Relaxed structures from a DFT study of the etch step *InBr2 + Br2(g) → *InBr2-Br + Br (on 1 As), where Br is shared with In (Br2 splitting its Br-Br bond; once the site has reacted with 2 Br2) on bare InAs(110)

They can include metastable forms and reference structures, such as a clean host or a free molecule. Learned potentials proposed many of the starting structures, and made any amorphous part.

A slab (As30Br4In30), relaxed in r2SCAN+rVV10 with the first 24 atoms held:
64
Lattice="12.9027 0 0 0 12.1648 0 0 0 25" pbc="T T F"
As 2.15 1.718 6.001
As 6.451 1.719 6
As 10.752 1.718 6.001
As 2.151 7.801 6
As 6.451 7.801 6
As 10.752 7.801 6
In 0 0.429 6.724
In 4.301 0.43 6.723
In 8.601 0.43 6.723
In 0 6.512 6.723
In 4.301 6.512 6.723
In 8.602 6.512 6.723
In 2.15 3.001 8.326
In 6.451 3 8.326
In 10.753 3.001 8.326
In 2.151 9.083 8.326
In 6.451 9.083 8.326
In 10.752 9.083 8.326
As 0 4.536 8.421
As 4.301 4.535 8.42
As 8.602 4.535 8.42
As 0 10.617 8.421
As 4.301 10.618 8.421
As 8.602 10.618 8.421
As 2.182 1.454 10.484
As 6.419 1.454 10.484
In 4.301 6.14 10.546
In 8.577 6.111 10.548
As 10.752 7.622 10.548
As 10.752 1.518 10.56
In 0.024 6.11 10.55
As 2.159 7.7 10.614
As 6.444 7.701 10.614
In 8.61 12.133 10.579
In 12.894 12.132 10.579
In 4.301 12.001 10.673
In 2.194 3.061 12.541
In 6.409 3.061 12.54
As 0.005 4.511 12.647
As 8.598 4.51 12.644
As 4.301 4.599 12.713
As 0.019 10.531 12.699
As 8.583 10.531 12.699
In 10.753 2.998 12.759
In 10.752 8.984 12.828
In 2.339 9.179 12.888
In 6.262 9.179 12.891
As 4.3 10.952 13.05
In 8.816 0.289 14.389
In 12.691 0.289 14.39
In 0.051 6.423 14.414
In 8.548 6.42 14.413
In 4.299 6.519 14.509
As 2.094 1.575 14.786
As 6.51 1.577 14.786
As 10.75 7.662 15.121
As 10.753 1.792 15.186
As 2.132 7.788 15.159
As 6.469 7.785 15.159
In 4.303 0.74 16.13
Br 1.318 3.359 16.171
Br 7.285 3.362 16.169
Br 4.306 10.484 16.739
Br 4.303 2.137 18.196

A slab (As30Br4In30), relaxed in r2SCAN+rVV10 with the first 24 atoms held:
64
Lattice="12.9027 0 0 0 12.1648 0 0 0 27.5" pbc="T T F"
As 2.15 1.718 6.001
As 6.451 1.719 6
As 10.752 1.718 6.001
As 2.151 7.801 6
As 6.451 7.801 6
As 10.752 7.801 6
In 0 0.429 6.723
In 4.301 0.43 6.723
In 8.601 0.43 6.723
In 0 6.512 6.723
In 4.301 6.512 6.723
In 8.602 6.512 6.723
In 2.15 3.001 8.326
In 6.451 3 8.326
In 10.753 3.001 8.326
In 2.151 9.083 8.326
In 6.451 9.083 8.326
In 10.752 9.083 8.326
As 0 4.536 8.421
As 4.301 4.535 8.42
As 8.602 4.535 8.42
As 0 10.617 8.421
As 4.301 10.618 8.421
As 8.602 10.618 8.421
As 2.182 1.454 10.483
As 6.421 1.453 10.482
In 4.304 6.142 10.546
In 8.575 6.113 10.547
As 10.753 7.621 10.546
As 10.753 1.516 10.558
In 0.025 6.108 10.553
As 2.159 7.699 10.613
As 6.443 7.705 10.618
In 8.611 12.131 10.58
In 12.895 12.131 10.58
In 4.301 12.002 10.673
In 2.196 3.059 12.541
In 6.407 3.06 12.538
As 0.006 4.508 12.648
As 8.597 4.507 12.641
As 4.301 4.599 12.713
As 0.02 10.528 12.699
As 8.583 10.529 12.699
In 10.754 2.995 12.756
In 10.754 8.984 12.825
In 2.34 9.179 12.888
In 6.262 9.18 12.899
As 4.3 10.954 13.05
In 8.817 0.291 14.385
In 12.689 0.29 14.385
In 0.046 6.424 14.413
In 8.547 6.416 14.407
In 4.296 6.517 14.511
As 2.093 1.571 14.783
As 6.51 1.573 14.782
As 10.747 7.664 15.119
As 10.752 1.793 15.185
As 2.128 7.785 15.157
As 6.47 7.781 15.16
In 4.304 0.727 16.118
Br 1.319 3.358 16.165
Br 7.285 3.358 16.166
Br 4.311 10.474 16.74
Br 4.297 2.107 18.194

A slab (As30Br6In30), relaxed in r2SCAN+rVV10 with the first 24 atoms held:
66
Lattice="12.9027 0 0 0 12.1648 0 0 0 27.5" pbc="T T F"
As 2.15 1.718 6.001
As 6.451 1.719 6
As 10.752 1.718 6.001
As 2.151 7.801 6
As 6.451 7.801 6
As 10.752 7.801 6
In 0 0.429 6.723
In 4.301 0.43 6.723
In 8.601 0.43 6.723
In 0 6.512 6.723
In 4.301 6.512 6.723
In 8.602 6.512 6.723
In 2.15 3.001 8.326
In 6.451 3 8.326
In 10.753 3.001 8.326
In 2.151 9.083 8.326
In 6.451 9.083 8.326
In 10.752 9.083 8.326
As 0 4.536 8.421
As 4.301 4.535 8.42
As 8.602 4.535 8.42
As 0 10.617 8.421
As 4.301 10.618 8.421
As 8.602 10.618 8.421
As 2.141 1.475 10.488
As 6.456 1.471 10.492
As 10.758 1.53 10.563
In 0.001 6.082 10.573
In 4.297 6.12 10.558
In 8.614 6.103 10.558
As 10.764 7.647 10.568
As 2.14 7.661 10.586
As 6.46 7.663 10.589
In 4.293 12.116 10.597
In 8.633 12.122 10.589
In 12.876 12.116 10.595
In 6.449 3.113 12.528
In 2.167 3.032 12.588
As 0.011 4.527 12.71
As 8.649 4.512 12.66
As 4.289 4.569 12.701
As 8.618 10.579 12.748
In 10.792 2.958 12.799
In 10.803 9.038 12.849
As 0.005 10.654 12.766
As 4.286 10.655 12.78
In 2.143 9.075 12.871
In 6.411 9.066 12.883
In 8.592 6.433 14.411
In 8.861 0.353 14.459
In 0.037 6.465 14.469
In 4.296 6.481 14.492
As 6.469 1.493 14.637
As 2.099 1.452 14.725
In 12.656 0.104 14.852
In 4.291 12.129 14.983
As 10.746 7.714 15.147
As 10.766 1.869 15.224
As 6.476 7.741 15.172
As 2.157 7.79 15.194
Br 2.08 3.272 16.24
Br 6.607 3.146 16.318
Br 12.602 10.587 16.787
Br 4.754 10.673 16.941
Br 1.56 0.113 18.304
Br 3.173 1.397 19.438

A slab (As30Br6In30), relaxed in r2SCAN+rVV10 with the first 24 atoms held:
66
Lattice="12.9027 0 0 0 12.1648 0 0 0 27.5" pbc="T T F"
As 2.15 1.718 6.001
As 6.451 1.719 6
As 10.752 1.718 6.001
As 2.151 7.801 6
As 6.451 7.801 6
As 10.752 7.801 6
In 0 0.429 6.723
In 4.301 0.43 6.723
In 8.601 0.43 6.723
In 0 6.512 6.723
In 4.301 6.512 6.723
In 8.602 6.512 6.723
In 2.15 3.001 8.326
In 6.451 3 8.326
In 10.753 3.001 8.326
In 2.151 9.083 8.326
In 6.451 9.083 8.326
In 10.752 9.083 8.326
As 0 4.536 8.421
As 4.301 4.535 8.42
As 8.602 4.535 8.42
As 0 10.617 8.421
As 4.301 10.618 8.421
As 8.602 10.618 8.421
In 4.311 0.045 10.509
In 8.63 6.127 10.527
In 12.865 6.126 10.527
As 2.123 1.502 10.573
As 6.483 1.515 10.559
As 10.744 1.529 10.564
In 4.307 6.102 10.562
As 2.14 7.639 10.566
As 6.459 7.652 10.564
As 10.746 7.708 10.608
In 8.629 12.101 10.608
In 12.853 12.106 10.61
As 4.275 10.418 12.448
In 2.202 3.176 12.606
As 8.64 4.537 12.583
As 12.876 4.536 12.602
In 6.505 3.027 12.727
As 4.378 4.596 12.724
In 10.753 2.968 12.806
As 8.613 10.643 12.826
As 12.858 10.637 12.796
In 2.034 9.001 12.871
In 6.528 9.012 12.869
In 10.744 9 12.99
Br 4.249 12.003 14.253
In 8.602 0.52 14.485
In 8.549 6.239 14.546
In 0.038 6.276 14.543
In 4.306 6.547 14.483
In 12.705 0.304 14.678
As 1.906 1.981 15.077
As 10.692 1.842 15.202
As 6.451 1.913 15.152
As 10.741 7.565 15.231
As 2.116 7.755 15.184
As 6.495 7.763 15.179
Br 0.758 3.822 16.205
Br 7.647 3.799 16.211
Br 0.53 11.023 16.873
In 2.395 0.69 17.423
Br 4.534 11.674 17.826
Br 1.565 1.96 19.368

A slab (As30Br6In30), relaxed in r2SCAN+rVV10 with the first 24 atoms held:
66
Lattice="12.9027 0 0 0 12.1648 0 0 0 27.5" pbc="T T F"
As 2.15 1.718 6.001
As 6.451 1.719 6
As 10.752 1.718 6.001
As 2.151 7.801 6
As 6.451 7.801 6
As 10.752 7.801 6
In 0 0.429 6.723
In 4.301 0.43 6.723
In 8.601 0.43 6.723
In 0 6.512 6.723
In 4.301 6.512 6.723
In 8.602 6.512 6.723
In 2.15 3.001 8.326
In 6.451 3 8.326
In 10.753 3.001 8.326
In 2.151 9.083 8.326
In 6.451 9.083 8.326
In 10.752 9.083 8.326
As 0 4.536 8.421
As 4.301 4.535 8.42
As 8.602 4.535 8.42
As 0 10.617 8.421
As 4.301 10.618 8.421
As 8.602 10.618 8.421
As 6.46 1.419 10.447
As 2.182 1.418 10.467
As 10.73 1.479 10.532
In 4.333 6.193 10.5
In 12.88 6.159 10.514
In 8.575 6.106 10.559
As 2.15 7.698 10.625
As 6.467 7.73 10.621
As 10.722 7.674 10.591
In 8.615 12.061 10.618
In 12.873 12.106 10.626
In 4.332 12.003 10.671
In 2.246 3.111 12.436
As 12.864 4.406 12.474
As 4.421 4.529 12.547
In 6.48 2.889 12.596
As 8.59 4.489 12.634
In 10.701 2.901 12.752
In 2.312 9.341 12.781
As 8.589 10.603 12.841
As 12.885 10.635 12.836
In 10.763 9.026 12.905
In 6.294 9.212 12.893
As 4.329 10.985 13.07
In 12.726 6.115 14.376
In 8.584 6.365 14.434
In 8.541 0.503 14.476
In 4.653 6.248 14.453
As 2.197 7.308 14.591
In 12.626 0.297 14.724
As 1.957 1.785 14.723
As 6.147 1.56 14.877
As 10.615 1.871 15.197
As 10.778 7.611 15.196
As 6.536 7.804 15.191
Br 1.214 3.622 16.1
Br 6.743 3.596 16.078
In 3.143 0.445 16.71
Br 4.669 10.641 16.677
Br 1.982 7.998 16.826
Br 0.67 11.489 17.076
Br 3.672 1.968 18.583

A slab (As30Br6In30), relaxed in r2SCAN+rVV10 with the first 24 atoms held:
66
Lattice="12.9027 0 0 0 12.1648 0 0 0 27.5" pbc="T T F"
As 2.15 1.718 6.001
As 6.451 1.719 6
As 10.752 1.718 6.001
As 2.151 7.801 6
As 6.451 7.801 6
As 10.752 7.801 6
In 0 0.429 6.723
In 4.301 0.43 6.723
In 8.601 0.43 6.723
In 0 6.512 6.723
In 4.301 6.512 6.723
In 8.602 6.512 6.723
In 2.15 3.001 8.326
In 6.451 3 8.326
In 10.753 3.001 8.326
In 2.151 9.083 8.326
In 6.451 9.083 8.326
In 10.752 9.083 8.326
As 0 4.536 8.421
As 4.301 4.535 8.42
As 8.602 4.535 8.42
As 0 10.617 8.421
As 4.301 10.618 8.421
As 8.602 10.618 8.421
In 4.298 0.035 10.53
In 8.631 6.142 10.509
In 12.876 6.145 10.516
As 2.124 1.509 10.552
As 6.479 1.508 10.583
As 10.764 1.512 10.561
In 4.292 6.091 10.573
As 6.448 7.64 10.561
As 2.152 7.654 10.568
As 10.751 7.713 10.599
In 8.638 12.108 10.606
In 12.89 12.09 10.608
As 4.307 10.445 12.516
In 6.404 3.174 12.634
As 8.622 4.559 12.57
As 12.871 4.561 12.569
In 2.097 3.041 12.701
As 4.232 4.591 12.723
In 10.753 3.013 12.756
As 0.019 10.59 12.799
As 8.601 10.567 12.781
In 2.112 8.941 12.918
In 6.487 8.936 12.898
In 10.779 8.986 12.985
In 12.9 0.481 14.406
Br 4.326 11.928 14.407
In 8.842 0.361 14.458
In 8.581 6.289 14.524
In 0.072 6.222 14.575
In 4.324 6.309 14.731
As 2.057 1.954 15.136
As 6.763 2.003 15.091
As 10.817 1.817 15.154
As 10.78 7.561 15.221
As 2.144 7.698 15.217
As 6.491 7.715 15.201
Br 8.097 3.799 16.11
Br 0.699 3.741 16.175
Br 4.282 4.597 16.997
In 5.356 2.237 17.406
Br 3.706 0.444 17.907
Br 6.918 2.409 19.319
